{"compound": "rhombohedral perovskite lanthanum aluminate", "system": "Ni_{i}", "method": "DD-RSH-CAM", "distance between Ni and its nearest neighbor O in the +4 charge state [Å]": 1.83, "distance between Ni and its nearest neighbor O in the +2 charge state [Å]": 1.83, "distance between Ni and its nearest neighbor O in the +1 charge state [Å]": 1.96}